crystal	system	functional	remark	initial-state O 1s binding-energy shift (relative to its element's mean in the defect-free film) [eV]	initial-state O 1s binding-energy shift (relative to the same atom without the defect) [eV]
a-InGaZnO$_4$ cooled at a rate of 270 × 10¹² K/s	O atom (bonded to 2 In and 1 Ga; 2.99 Å from the defect) at an O vacancy holding one H (charge +1; as H on metal; the missing O was bonded to 2 In and 1 Zn; nearest metals Zn at 1.9 Å, In at 2.1 Å, In at 2.3 Å, Ga at 3.2 Å and Ga at 3.3 Å)	r2SCAN	not checked against measurements; a learned potential made the glass; without the cell's charged background, about 0.2 eV higher per unit of positive charge; with the core hole its sign may differ	0.09	0.27